First-principles data

Sr2NiMoSe6 (Fm-3m) was studied in DFT-r2SCAN, where its computed band gap equals 0.00 eV.